ScTi3AsP (Amm2) by DFT-r2SCAN => mean distance from P to its 9 nearest neighbours 2.671 Å